Calculated properties

α-cristobalite SiO2(101) with 4.9 F per nm², ligand transfer F* + ZrCl4 → Cl* + ZrFCl3, which hands Cl to a top Si atom (originally bonded to 3 O and 1 F), 1.63 nm² cell by transition-state theory on r2SCAN+rVV10 (remark: this method missed its lab check on barriers; a higher saddle may lie on the way) -> log10 of the reaction rate per free site (s⁻¹) from the gas at 1 Torr and 150 °C -6.6, log10 of the reaction rate per free site (s⁻¹) from the gas at 1 Torr and 250 °C -5.3, log10 of the reaction rate per free site (s⁻¹) from the gas at 1 Torr and 350 °C -4.4, log10 k (k in s⁻¹) at 150 °C, starting from the adsorbed state 0.1, log10 k (k in s⁻¹) at 250 °C, starting from the adsorbed state 2.3, log10 k (k in s⁻¹) at 350 °C, starting from the adsorbed state 3.8
Ge(111) with a monolayer of H (one on each outermost Ge atom), etch step (*Ge)SiBr3 + HCl(g) → *GeH + SiBr3Cl(g) (HCl breaking the last Si-Ge back bond), supercell cross-section 1.25 nm² by transition-state theory on r2SCAN+rVV10 (remark: this method missed its lab check on barriers) -> log10 of the reaction rate per free site in s⁻¹ from the gas phase at 1 Torr and 25 °C -27.8, log10 of the reaction rate per free site in s⁻¹ from the gas phase at 1 Torr and 250 °C -14.7, log10 of the reaction rate per free site in s⁻¹ from the gas phase at 1 Torr and 600 °C -7.6, log₁₀ of the surface reaction rate constant k (s⁻¹) from the adsorbed state at 25 °C -22.6, log₁₀ of the surface reaction rate constant k (s⁻¹) from the adsorbed state at 250 °C -8.2